| Formula | Symmetry | Case | Functional | Result | observed |
|---|---|---|---|---|---|
| SiF4 | I-43m | - | the RPA on formation and cohesion (on r2SCAN's orbitals) | energy of formation from the elements within the RPA -3.32 eV atom⁻¹; cohesive energy E_coh from ACFDT-RPA 4.79 eV atom⁻¹ | - |
| Co₃MnV₂ (101̄0) surface | P3̄m1 | - | r2SCAN+rVV10 | E_surf 3.2 J m⁻² | - |
| Ba2LuO5 | P-1 | - | DFT-r2SCAN | D_calc 6.34 g/cm^3; energy relative to competing phases 86 meV atom⁻¹; cohesive energy (E_coh) 5.48 eV atom⁻¹ | - |
| BiWNb₆ | P4/nmm | - | DFT-r2SCAN | average volume per atom 19 Å³/atom | - |
| Bi₂Cu₄O | Cmcm | - | r2SCAN+rVV10 | D_calc 10.02 g/cm^3; energy relative to competing phases 144 meV atom⁻¹; cohesive energy (E_coh) 3.67 eV atom⁻¹; Fermi-level density of states 0.28 per eV per atom | - |
| Ir₂FeMn₃ | Amm2 | - | DFT-r2SCAN | energy gain ΔE of the spin-spiral (SS) state vs. the lowest collinear state 0.0 meV per magnetic atom; magnitude of the spin-spiral wave vector q 0 ° per nm; angular deviation δθ from collinearity for the nearest twisted spin pair in the magnetic spiral 0.00 deg | - |
| InSnBSe5 | P-1 | - | r2SCAN+rVV10 | magnetization M 0.0 μ_B/atom | - |
| CuIrTh | Pnma | - | DFT-r2SCAN | average volume per atom 20 Å³/atom | - |
| FeTc₃Th₂ | C2/m | u: 6.3, double counting: fixed, kelvin: 600 | PBEsol+DMFT at 600 K with U = 6.3 eV and a fixed double counting | relative DMFT spectral weight of the magnetic ions at the poorer gap edge (taken as 0 for no gap or a gap set by a wide band) 0.00 % | - |
| MnSi₂ | Fddd | - | DFT-r2SCAN | formation energy from the elements -0.1 eV atom⁻¹ | - |
| Ba₃NF₃ | P2₁/m | - | DFT-r2SCAN | magnetization M 0.0 μ_B/atom | - |
| WO₃ | P31c | - | DFT-HSE06 | calculated E_gap 3.7 eV | WO3 (monoclinic, P21/c): band gap = 2.8 eV |
| Au₅Fe₂As₃ | Pm | - | r2SCAN+rVV10 | formation energy from the elements 0.0 eV atom⁻¹ | - |
| CaFe2O4-type Sc₂SrO₄ | - | - | DFT-r2SCAN | G-modulus 90 GPa; Young's modulus of elasticity 227 GPa | - |
| CrMoTaC | P4/nmm | - | DFT-r2SCAN | formation energy from the elements -0.3 eV atom⁻¹ | - |
| Ir₅Mo₄Ge | Pmc2₁ | - | DFT-r2SCAN | formation energy from the elements -0.3 eV atom⁻¹ | - |
| TaMgLaCaO₆ | Pc | - | DFT-r2SCAN | formation energy from the elements -3.4 eV atom⁻¹ | - |
| VBa₂O₄ | P2₁/c | - | r2SCAN+U | B0 69 GPa | - |
| WLaSr₃N₅ | P2₁ | - | DFT-r2SCAN | D_calc 5.35 g/cm^3; cohesive energy (E_coh) 5.15 eV atom⁻¹ | - |
| Cu₄SrO₃ | C2/m | - | DFT-r2SCAN | calculated E_gap 1.3 eV | - |
| Co4RhPt3 | R-3m | - | DFT-r2SCAN | formation energy from the elements 0.0 eV atom⁻¹ | - |
| Ni₃SiH (111) surface | Pm3̄m | non-spin-polarized | DFT-r2SCAN | E_surf 1.4 J m⁻² | - |
| CuMn₄Li₃P₄ | P4/nmm | - | DFT-r2SCAN | site magnetic moment (max.) 3.80 μB; magnetisation μ0M 0.00 T; FM stabilisation energy against the most favourable competing order -508 meV per magnetic atom | - |
| gamma-Si₃N₄ | Fd3̄m | compare: structure | LDA against the same structure relaxed again | LDA energy above the lower-energy polymorph in the trial report 69 meV atom⁻¹ | - |
| ZrO₇N₂ | P1̄ | - | r2SCAN+rVV10 | magnetization M 0.0 μ_B/atom | - |
| Ba2ZnPdO4 | C2/c | - | DFT-r2SCAN | average volume per atom 16 Å³/atom | - |
| Al₂Ge | Cmcm | - | DFT-r2SCAN | D_calc 3.73 g/cm^3; energy relative to competing phases 30 meV atom⁻¹; cohesive energy (E_coh) 3.66 eV atom⁻¹; Fermi-level density of states 0.28 per eV per atom | - |
| L21 AlVFe₂ (210) surface | - | non-spin-polarized | DFT-r2SCAN | E_surf 3.6 J m⁻² | - |
| CoNi6 | P-6m2 | - | DFT-r2SCAN | average volume per atom 11 Å³/atom | - |
| Cu2SnPS4F | P-1 | - | r2SCAN+rVV10 | magnetization M 0.0 μ_B/atom | - |
| Ni₂C | R3̄m | - | DFT-r2SCAN | formation energy from the elements 0.1 eV atom⁻¹ | - |
| Os₂MgO₆ | Pbcn | - | DFT-r2SCAN | site magnetic moment (max.) 1.00 μB; magnetisation μ0M 0.00 T | - |